Computed values

| Crystal | Case | Functional | Result |
|---|---|---|---|
| gaseous W(NtBu)2(OtBu)2 | - | PBE0-D3(BJ) | W-N distance (centre to ligand) 1.749 Å; W-O distance (centre to ligand) 1.881 Å; intrinsic atomic orbital charge on the central W 1.63 e; Bader charge on the central W 2.71 e |
| gaseous W(NtBu)⁺ | quartet, cation of: (tert-butylimido)tungsten | ωB97X-D3(BJ) | W-N distance 1.675 Å |
| the gas-phase ligand exchange WCl6 + SiH3N(CH3)2 → W(N(CH3)2)Cl5 + SiH3Cl | - | ωB97X-D3(BJ) | W-N distance (new bond in the first product) 1.92 Å; W-N Mayer bond order (new bond in the first product) 1.31; Hirshfeld charge on the W in the first product 0.58 e; Si-Cl distance (new bond in the second product) 2.05 Å; Si-Cl Mayer bond order (new bond in the second product) 1.13; Hirshfeld charge on the Si in the second product 0.34 e |
| gas-phase ligand exchange WOCl4 + Al(N(CH3)2)3 → WO(N(CH3)2)Cl3 + Al(N(CH3)2)2Cl | - | ωB97X-D3(BJ) | W-N distance (new bond in the first product) 1.89 Å; W-N Mayer bond order (new bond in the first product) 1.34; Hirshfeld charge on the W in the first product 0.68 e; Al-Cl distance (new bond in the second product) 2.10 Å; Al-Cl Mayer bond order (new bond in the second product) 1.13; Hirshfeld charge on the Al in the second product 0.57 e |